DFT-r2SCAN predicts that Ag7Zr6F31 (R-3) has an Eg (r2SCAN, no SOC) of 3.28 eV.
DFT-r2SCAN predicts that FrCeCuS3 (Cmcm) has an Eg (r2SCAN, no SOC) of 0.83 eV.
DFT-r2SCAN gives Cu2C5NH4SBr (Pc) an Eg (r2SCAN, no SOC) of 1.64 eV.
DFT-r2SCAN gives Mg7SCl12 (R-3) an Eg (r2SCAN, no SOC) of 5.69 eV.